First-principles data

Mg6CdZnO8 [P4/mmm] / PBE0@PBE / calculated largest energy gap near the Fermi level: 3.445 eV / calculated highest occupied to lowest unoccupied eigenvalue gap: 3.445 eV